First-principles data

Task: estimate the DD-r2SCANH with spin-orbit coupling result for PbMg2O4 (Imma).
Answer: computed band gap 3.6 eV

Q: What does r2SCAN give for Ta2N3F (P-1)?
A: The crystal density is 10.26 g/cm³, the energy above the lowest-energy combination of other phases is 22 meV per atom and the E_coh is 6.88 eV/atom.

Task: estimate the r2SCAN+rVV10 with HSE06 band edges result for Imm2 Cu2GeTe3(010) on F-43m ZnTe(110) (remark: this method failed a lab check: a barrier's change between two metals on one substrate).
Answer: n-SBH 1.72 eV and p-SBH 0.317 eV

Q: What does r2SCAN give for ThNi2RuBe2 (Cmmm)?
A: The net spin moment is 0.0 μB per atom.

Task: estimate the r2SCAN+rVV10 result for W(110) on HfC(001) (rock salt structure).
Answer: ideal work of separation 3.62 J/m², work of adhesion (capped at twice the metal surface energy) 3.62 J/m², Young–Dupré contact angle 94.3 degrees and equilibrium interfacial distance d_0 1.62 angstrom

Task: estimate the r2SCAN+rVV10 result for cubic RbF(100) grown on tetragonal ScVO4(101).
Answer: ideal work of separation 0.820 J/m², minimum atom–atom distance between film and substrate 2.05 angstrom and interfacial dipole energy -1.88 eV

Task: estimate the r2SCAN+rVV10 result for face-centered cubic Au(100) grown on tetragonal Ga2Te5(121).
Answer: minimum atom–atom distance between film and substrate 2.53 angstrom and interfacial dipole energy 0.177 eV

Task: estimate the r2SCAN+rVV10 with HSE06 band edges result for Pnma YF3(101) on P21/c La2SiO5(100).
Answer: ΔE_v (YF3 relative to La2SiO5) -3.31 eV and ΔE_c (YF3 relative to La2SiO5) 0.758 eV